When GeSi5N8 (Pm) (-3.6% biaxial strain in the (001) plane, other dimensions held) is calculated with vdW-DF-cx, the m$_e$* is 0.76 mₑ.
We ran PBE+D3(BJ) on 1T-hafnium disulfide and found that its m$_e$* is 0.55 mₑ.
We ran LDA on gallium(II) sulfide (No. 186) (+2.25% [1$\bar{1}$00]/[11$\bar{2}$0] shear strain) (remark: doubtful) and found that its m$_e$* is 0.42 mₑ.
When Li$_{16}$Ta$_2$N$_8$O (No. 148) (biaxially strained by +1.5% in the (0001) plane, cell otherwise fixed) is calculated with GGA-PBE, the m$_e$* is 0.81 mₑ.
We ran non-SCC DFTB+LJ (tight binding) on h-boron nitride and found that its m$_e$* is 0.57 mₑ.
When BaHgF$_4$ (No. 166) is calculated with GGA-PBEsol, the m$_e$* is 0.56 mₑ.
We ran GGA-PBE on GaAlN$_2$ (No. 156) and found that its m$_e$* is 0.23 mₑ.
When 21R-SiC (R3m) (+1% biaxial strain in the (0001) plane) is calculated with RPBE, the m$_e$* is 0.45 mₑ. Experimentally, unstrained SiC (phase not stated) has an electron mass of 0.6 m_e (mean value).
When ZnSiO3 (R32) is calculated with GGA-PBEsol, the m$_e$* is 0.32 mₑ.
We ran PBE+D3(BJ) on TeSe$_5$ (No. 5) (biaxially strained by +2.4% in the (001) plane, cell otherwise fixed) and found that its m$_e$* is 0.10 mₑ.
We ran PBE+D3 on NaLaAu$_4$O$_8$ (No. 82) and found that its m$_e$* is 2.52 mₑ.
We ran GLLB-SC on NaInTe$_2$ (No. 140) and found that its m$_e$* is 0.26 mₑ.
We ran GGA-PBEsol on a 2D sheet of indium monoselenide (+4% uniaxial strain along the shortest lattice vector, other dimensions fixed) and found that its m$_e$* is 0.33 mₑ.
We ran GGA-PBEsol on MgZn$_5$O$_6$ (No. 146) and found that its m$_e$* is 0.18 mₑ.
We ran GGA-PBEsol on TiSiO4 (P2/c) (at 4 GPa) (remark: doubtful) and found that its m$_e$* is 2.04 mₑ.
When a 2D sheet of molybdenum(VI) oxide (+0.75% equibiaxial in-plane strain) is calculated with GGA-PBEsol, the m$_e$* is 0.63 mₑ.